First-principles data

Crystal	System	Functional	Remark	Result
amorphous HfO₂ surface bearing 6.7 OH groups per nm²	tetraisopropoxohafnium adsorbed, supercell area of 2.39 nm²	rev-vdW-DF2//r²SCAN+rVV10	not checked against measurements; one patch of a glass that a learned potential made	non-dissociative adsorption energy (negative if bound) -2.86 eV
bare TiN(100) surface	inhibitor layer of benzaldehyde (bound by benzaldehyde → benzaldehyde*), A = 1.78 nm², θ = 0.6 molecules nm⁻²	transition-state theory on optB88-vdW//r²SCAN+rVV10	r2SCAN+rVV10 missed its lab check on layers' densities and losses	log10 k_des (k_des in s⁻¹) for desorption of the intact molecule at 150 °C -1.8; log10 k_des (k_des in s⁻¹) for desorption of the intact molecule at 250 °C 2.2; log10 k_des (k_des in s⁻¹) for desorption of the intact molecule at 350 °C 4.9; log10 k_des (k_des in s⁻¹) for desorption of the intact molecule at 450 °C 6.9
clean W(110) surface	reaction HfCp(NMe2)3 → C11H22HfN3* + H* (by C-H scission; HfCp(NMe2)3 = (cyclopentadienyl)tris(dimethylamido)hafnium) at a full inhibitor layer of 1-octanethiol (bound by OctSH → C8H17S* + ½ H2; 6.1 per nm²), less one molecule per cell,, 1.48 nm² surface unit cell, gas-phase pressure of 10 Pa	transition-state theory on optB88-vdW//r²SCAN+rVV10	not checked against measurements; from a constrained structure, not a true saddle; the final products' energy is unknown; with estimated vibrations	log10 of the site-normalized net reaction rate in s⁻¹ at 150 °C, with competing channels neglected -57.5; log10 of the site-normalized net reaction rate in s⁻¹ at 250 °C, with competing channels neglected -47.9; log10 of the site-normalized net reaction rate in s⁻¹ at 350 °C, with competing channels neglected -41.3
amorphous Si3N4 with 4.3 NH2 and 4.3 NH per nm², carrying the product of N-H* + CoCp2 → N-Co(C5H5)* + CpH	reaction Co(C5H5)* + H2 → CoH(C5H5)* + H* (with that H on an atom that held the fragment), 1.16 nm² surface unit cell, gas-phase pressure of 10 Pa	transition-state theory on ωB97M-V//r²SCAN+rVV10	not checked against measurements; its edge-sharing tetrahedra may be unusually reactive; one patch of a glass that a learned potential made; the precursor's own reaction is doubtful; the reference surface relaxed to a lower form; the slab has a lower form	log10(k_rev/s⁻¹) at 250 °C 2.9
amorphous SiO2 with 4.1 OH per nm²	reaction [C2H3O2]* + RuCpEt(CO)2 → [C2H3O2]Ru(C5H5)Et(CO)* + CO (RuCpEt(CO)2 = dicarbonyl(cyclopentadienyl)(ethyl)ruthenium) at a full inhibitor layer of acetic acid (bound by AcOH + OH* → C2H3O2* + H2O; 3.4 per nm²), 1.45 nm² cell, gas at 10 Pa	transition-state theory on r²SCAN+rVV10	not checked against measurements; an unconfirmed saddle; one patch of a glass that a learned potential made; the slab has a lower form; with estimated vibrations	log10 of the site-normalized net reaction rate in s⁻¹ at 150 °C, with competing channels neglected -22.4; log10 of the site-normalized net reaction rate in s⁻¹ at 250 °C, with competing channels neglected -18.3; log10 of the site-normalized net reaction rate in s⁻¹ at 350 °C, with competing channels neglected -15.6
clean Cu(111) surface	reaction RuO4 → RuO3* + O* at a full inhibitor layer of butanethiol (bound by BuSH → C4H9S* + ½ H2; 6.1 per nm²), 1.48 nm² surface unit cell, gas-phase pressure of 10 Pa	transition-state theory on optB88-vdW//r²SCAN+rVV10	not checked against measurements; from a constrained structure, not a true saddle; includes a rearrangement of the surface; the inhibitors move aside, over an unknown barrier; the top may be a constrained point on the way into the layer; the top of the way in, as none of the reaction's own was located; with estimated vibrations	log10(k_rev/s⁻¹) at 250 °C -6.1
clean Ru(0001) surface	bis(cyclopentadienyl)cobalt adsorbed on a full inhibitor layer of (dimethylamino)trimethylsilane (bound by SiMe3(NMe2) → SiC5H14N* + ½ H2; 1.9 per nm²), less one molecule per cell,, supercell area of 1.57 nm²	transition-state theory on r²SCAN+rVV10	not checked against measurements; with estimated vibrations	Arrhenius parameter Ea of molecular desorption at 250 °C 1.69 eV; log10 A (s⁻¹), molecular desorption, 250 °C 17.8; log10 k_des (k_des in s⁻¹) for desorption of the intact molecule at 150 °C -2.3; log10 k_des (k_des in s⁻¹) for desorption of the intact molecule at 250 °C 1.6; log10 k_des (k_des in s⁻¹) for desorption of the intact molecule at 350 °C 4.2
silicon (100)-(2×1) surface in which every dimer carries one OH group and one hydrogen atom (OH always on the same side of the row)	reaction O-H* + Hf(NEtMe)4 → O-Hf(NEtMe)3* + HNEtMe (Hf(NEtMe)4 = tetrakis(ethylmethylamido)hafnium), supercell area of 1.18 nm²	optB88-vdW//r²SCAN+rVV10	not checked against measurements	ΔE, separated reactants → adsorbed products -2.75 eV; overall reaction energy, separated reactants to separated products -1.80 eV; ΔE_des (gaseous product) 0.95 eV
bare Rh(111)	HfCl4 adsorbed on a full inhibitor layer of butanethiol (bound by BuSH → C4H9S* + ½ H2; 7.0 per nm²), 0.99 nm² cell, gas at 10 Pa	transition-state theory on optB88-vdW//r²SCAN+rVV10	not checked against measurements; its electronic state is in doubt; r2SCAN+rVV10's magnetism here may be an artefact; with estimated vibrations	log10 of the equilibrium fractional coverage by the intact molecule at 250 °C, ignoring reactions -9.8